{"formula": "InGaZnO4 (amorphous)", "case": "O atom (bonded to 1 Ga and 2 Zn at 1.87 to 2.07 Å), pristine, quenched model 5", "xc": "r2SCAN with semicore states", "remark": "such values missed their lab check; a learned potential made the glass", "¹⁷O NMR quadrupolar coupling parameter C_Q [MHz]": -4.40}